{"compound": "V2GaInO8", "space_group": "No. 3", "method": "PET-MAD-S 1.6+D3(BJ) (machine-learned potential)", "energy of mixing from InVO4 and GaVO4 in the P2/c structure [meV/atom]": 13.90}